First-principles data

## Ru(TMM)(CO)3/O2/H2 ABC-type thermal ALD process for Ru on Ru(10-15), doses: 10 Pa for 2 s then 100 Pa for 10 s then 100 Pa for 10 s, with 5 s purges, tmm: trimethylenemethane
a mean-field microkinetic model on RPBE//rev-vdW-DF2 (worse than guessing on published processes) results
remark: this model missed its lab check; every site acts as a step edge in the model; the precursor already loosens a ligand as it lands; the model has no sink for the precursor's carbon, so any that stays limits growth; etching; that may be false, as this functional puts deposition too far uphill; etching may be this functional's error
net GPC (Ru, 300 °C): -180 atoms/nm²

## layer of adsorbed CH on silicon-terminated Mo5Si3 (110), A = 1.01 nm²
r²SCAN+rVV10//rev-vdW-DF2 results
remark: not checked against measurements
E_form per adsorbate (mean, 1.0 nm⁻², reference states CH4(g), H2(g)): 1.03 eV
E_form per adsorbate (mean, 4.0 nm⁻², reference states CH4(g), H2(g)): 1.06 eV
E_form per adsorbate (mean, 6.0 nm⁻², reference states CH4(g), H2(g)): 1.10 eV
E_form per adsorbate (mean, 8.0 nm⁻², reference states CH4(g), H2(g)): 1.27 eV

## amorphous InGaZnO4 with a low mass density of 5.24 g cm⁻³, O atom (bonded to 1 In, 1 Ga and 1 Zn; 3.42 Å from the defect) at an O vacancy holding one H (charge +1; as H on metal; the missing O was bonded to 2 Ga and 1 Zn; nearest metals Ga at 1.8 Å, Ga at 1.9 Å, Zn at 2.6 Å, Zn at 3.0 Å and Zn at 3.2 Å)
LAK on r²SCAN geometries results
remark: such values missed their lab check; a learned potential made the glass
¹⁷O quadrupole coupling constant (C_Q): 4.95 MHz

## aqueous-phase [Ce(SO4)2(H2O)5], distorted capped square antiprismatic, singlet, ligand bound by 4 sulfuryl O; ligand, in any protonation state: sulfate
ωB97M-V/SMD//B3LYP-D4 with no outer waters results
highest occupied MO energy: -10.540 eV
lowest unoccupied MO energy (orbital may be spatially diffuse): -2.411 eV
solvation energy from a continuum solvent model: -470.6 kJ/mol
total dipole moment: 35.21 D

## ruthenium monoaluminide (RuAl) (Pm-3m, no. 221), isolated 1.94 nm thick (100) slab, 13-atomic-layer slab, Al termination on both surfaces, 300 K, current ∥ [010]
RPBE on rescaled r²SCAN geometries results
remark: not checked against measurements
ballistic electrical conductance per unit transverse length: 25.1 G₀/nm
ballistic conductance normalised to cross-sectional area: 0.989 ×10¹⁵ S/m²
ballistic conductance per unit area relative to bulk: 0.797
bulk-normalized conductivity (CRTA, same τ as bulk): 0.751

## CH3N(CH)CCH2 adsorbate on the Al/Co-terminated CoAl(110) facet
rev-vdW-DF2 results
remark: this method missed its lab check
formation energy relative to CH4(g), NH3(g) and H2(g): 4.19 eV

## Pca21-phase ZrO2 doped with 6.25% La and 6.25% Al (cation-site basis) and containing 3.12% compensating O vacancies (O-site basis), fully relaxed at zero stress, one Zr28La2Al2O62 special quasirandom structure, uniform switching path that exchanges the polar and spacer layers
GGA-PBEsol results
remark: the same calculation in r2SCAN+rVV10 missed its lab check; the polar phase is strongly distorted; includes an atom's hop to another site; real films switch at far lower fields
forward-switching intrinsic E_c, from the steepest gradient of the energy–polarization path: 8.9 MV/cm
intrinsic coercive field for backward switching, from the steepest slope of the energy path: 7.6 MV/cm

## non-crystalline Ga-Zn oxide of metal composition Ga:Zn = 2:1, Ga atom (bonded to 4 O at 1.83 to 1.90 Å) (the highest in coupling of 3 such), melt-quench model no. 1, without defects
r²SCAN results
remark: such values missed their lab check; a learned potential made the glass
⁷¹Ga quadrupolar coupling constant C_Q: 9.6 MHz
EFG tensor asymmetry: 0.70

## rutile TiO2 with 2 Y_Ti and 1 V_O per 8-f.u. cell, min-energy config. found, (001) film, 0% biaxial strain, SG Imm2, ideal rutile axes, a ≤ b, monodomain, 0 K, const. strain
GGA-PBEsol results
remark: the same calculation in r2SCAN+rVV10 missed its lab check; undoped rutile TiO2 comes out much too soft
lowest principal static k-value: 14.1
middle eigenvalue of ε_static: 45.3
largest principal zero-frequency dielectric constant: 46.4

## amorphous In-Ga-Zn-O (In:Ga:Zn = 2:3:1), Zn atom (neighbours O at 1.90, 1.92, 1.96 and 2.09 Å; nearest metal Ga at 2.99 Å), melt-quench model no. 1, without defects
HSE06 ΔSCF on r²SCAN geometries results
remark: not checked against measurements; a learned potential made the glass
E_B(Zn 2p) − ⟨E_B(Zn 2p, defect-free film)⟩: 0.14 eV

## C (Fd-3m), Li on C's site
DD-RSH-CAM results
(+/0) donor level above the valence band: 1.09 eV
(+/0) donor level below the conduction band: 4.46 eV
(0/-) acceptor level above the valence band: 2.59 eV
(0/-) acceptor level below the conduction band: 2.97 eV
(-/2-) double acceptor level above the valence band: 3.48 eV
(-/2-) double acceptor level below the conduction band: 2.08 eV

## Ir on W's site in amorphous WN, mean over sites
RPBE on r²SCAN geometries results
remark: not checked against measurements; a learned potential made the glass
substitution energy relative to bulk Ir and bulk W: 1.53 eV

## amorphous In-Ga-Zn-O (In:Ga:Zn = 1:3:2), O atom (bonded to 2 Ga and 1 Zn; 3.07 Å from the defect) at an O vacancy holding one H (charge -1; as H on metal; the missing O was bonded to 2 Ga and 1 Zn; nearest metals Zn at 1.9 Å, Ga at 2.0 Å, Ga at 2.7 Å, Ga at 3.2 Å and In at 3.4 Å)
LAK on r²SCAN geometries results
remark: such values missed their lab check; a learned potential made the glass; metals trap two of the electrons, and in HSE06 such forms are almost never as stable as charge +1
¹⁷O quadrupole coupling constant (C_Q): 4.43 MHz

## bulk InP (F-43m) in which Bi substitutes for 6.25% of the P (N_Bi = 1.2×10²¹ cm⁻³), periodically repeated neutral impurity, at the pure host's r2SCAN+rVV10 lattice constants, SOC not included
r²SCAN results
remark: not checked against measurements
host-core-aligned shift of the valence band maximum (VBM) with doping: 0.191 eV
valence-band-edge spectral weight after doping: 86 %
atom-projected weight of Bi at the valence band edge E_V: 14 %
E_C(doped) − E_C(undoped) with the host cores aligned: 0.026 eV
remaining spectral weight at the bottom of the conduction band: 94 %
Bi contribution to the conduction band minimum: 1.6 %

## glassy Ga2O3, O atom (neighbours Ga at 1.89 Å (which has 3 O), Ga at 1.91 Å (5 O), Ga at 2.22 Å (5 O), Ga at 2.32 Å (5 O); 3.08 Å from the defect) at an O vacancy holding one H (charge 0; as H on metal; the missing O was bonded to 3 Ga; nearest metals Ga at 1.7 Å, Ga at 1.8 Å, Ga at 2.1 Å, Ga at 3.4 Å and Ga at 3.4 Å)
r²SCAN results
remark: not checked against measurements; a learned potential made the glass; this form is never the stable one in HSE06
A_iso(¹⁷O): -38.3 MHz
smallest-magnitude principal value of the ¹⁷O hyperfine tensor: -23.8 MHz
intermediate-magnitude principal value of the ¹⁷O hyperfine tensor: -24.0 MHz
oxygen-17 principal hyperfine parameter A of largest magnitude: -67.1 MHz

## water-induced Si–O bond scission in aqueous Si(OH)3-OSi(OH)3 (a molecular model of SiO2), +3 explicit H2O, pure H2O, associative
DLPNO-CCSD(T)/CBS//B3LYP-D4 plus ωB97M-V/SMD solvation results
remark: this method missed its lab check
effective activation Gibbs energy at 25 °C (maximum rise above the lowest preceding minimum, reactants included): 92.7 kJ/mol
log10 of the Eyring rate constant per bond (s⁻¹) in pure water at 25 °C: -3.5